Calculated properties

Compound & Space group & Theory & net magnetic moment μ [μ_B/atom] \\
\hline
Ca$_2$RuIrO$_6$ & #12 & r2SCAN meta-GGA & 0.0 \\
Zn5In2Te8 & I-4m2 & r²SCAN+rVV10 & 0.0 \\